bond-switching model of amorphous SiO$_{2}$ at normal density, reaction Si-O + NH3 → Si-NH2 + H-O of one molecule with one Si-O bond, site selected as typical, Si–O distance 1.62 Å, first shell of 4 O for the attacked Si and 2 Si for the leaving O, Si–O–Si = 157° | PBE0-D3(BJ) on r²SCAN+rVV10 geometries (remark: barely checked against measurements; the glass is a bond-switching model; probably about 0.2 eV too low, to judge by coupled cluster on molecules) | transition-state energy (relative to the free gas and the empty glass): 1.99 eV | activation barrier (from the molecule's lowest state beside the bond): 2.18 eV